| formula | case | theory | remark | co-adsorption energy of both molecules before reaction (negative if bound) [eV] |
|---|---|---|---|---|
| α-quartz SiO2(10-10) with 7.6 vicinal silanols per nm² | etch step (*O)3Si(OH) + HF(g) + NH3(g) → (*O)3SiF + H2O(g) + NH3(g) (HF replacing OH, with NH3 as the proton's relay), 1.31 nm² cell | HSE06-D3(BJ)//r²SCAN+rVV10 with a ωB97M-V cluster correction | not checked against measurements; a proton is already shared or passed in the adsorbed state | -1.62 |